Computed values

Fe substituting for Co in Nb2CoSi2 (C2/m) (1 in 6) was studied in r²SCAN+rVV10, where its N(E) within ~0.4 eV of E_F equals 0.519 states/eV per atom.
Within HLE16, N substituting for O (site 2 of 2) in a sheet of MoO2Cl2 (12.5% N) is found to have a net μ_spin per cell of 1 μB and a maximum local spin moment of 0.635 μB.